DFT results

When Tl₆PbBr₈ (R-3) is calculated with r2SCAN+rVV10 shifted to the HSE06 gap, the threshold energy for direct absorption of 1 per micrometer is 3.66 eV, the calculated onset energy in excess of the band gap Eg is 0.04 eV, the threshold energy for direct absorption of 10 per micrometer is 3.79 eV, the direct-transition absorption coefficient α(589 nm) is 0.00 per μm and the ideal solar conversion efficiency of a 0.5 micron thick PV cell without phonon-assisted absorption is 0.7 %.

When Ba₂ZnF₆ (P2₁/c) is calculated with r2SCAN shifted to the HSE06 gap, the threshold energy for direct absorption of 1 per micrometer is 8.91 eV, the calculated onset energy in excess of the band gap Eg is 1.12 eV, the threshold energy for direct absorption of 10 per micrometer is 9.42 eV, the direct-transition absorption coefficient α(589 nm) is 0.00 per μm and the ideal solar conversion efficiency of a 0.5 micron thick PV cell without phonon-assisted absorption is 0.0 %.

We ran r2SCAN+U+rVV10 shifted to the HSE06 gap on Ca₃MnCl₈ (R-3m) and found that its threshold energy for direct absorption of 1 per micrometer is 6.21 eV, its calculated onset energy in excess of the band gap Eg is 0.81 eV, its threshold energy for direct absorption of 10 per micrometer is 6.87 eV, its direct-transition absorption coefficient α(589 nm) is 0.00 per μm and its ideal solar conversion efficiency of a 0.5 micron thick PV cell without phonon-assisted absorption is 0.0 %.

When KAcSnO4 (I4mm) is calculated with r2SCAN shifted to the HSE06 gap, the threshold energy for direct absorption of 1 per micrometer is 4.87 eV, the calculated onset energy in excess of the band gap Eg is 0.32 eV, the threshold energy for direct absorption of 10 per micrometer is 5.32 eV, the direct-transition absorption coefficient α(589 nm) is 0.00 per μm and the ideal solar conversion efficiency of a 0.5 micron thick PV cell without phonon-assisted absorption is 0.0 %.